DFT results

Formula, Case, Method, Remark, Result
beta-Si3N4 (0001) (clean surface), "N atom (in C2H8NSi; bonded to 2 C and Si, and to Si of the surface) of reacted SiH3(NMe2) (split into C2H8NSi (on N and Si) and H (on Si)), areal coverage of 0.67 per square nanometer", PBEsol ΔSCF on r2SCAN+rVV10 geometries, "not checked against measurements; the surface is metastable, as it has a lower form; other products may be lower", core-level N 1s binding-energy shift (relative to N bonded to 2 C and Si in gaseous SiH3(NMe2)) 1.79 eV
Si, "substitutional Ag impurity (AgSi), charge +1, spin 1, about Cs symmetry, nucleus: Si with 3 Si at 2.33 to 2.35 Å and 1 Ag at 2.49 Å, with the most spin", HSE06, the ground state is unsure; the isotropic part lacks core polarization, isotropic hyperfine interaction with the ²⁹Si nucleus -50.7 MHz; ²⁹Si anisotropic HFCC A_aniso (A∥ = A_iso + 2A_aniso) -19.7 MHz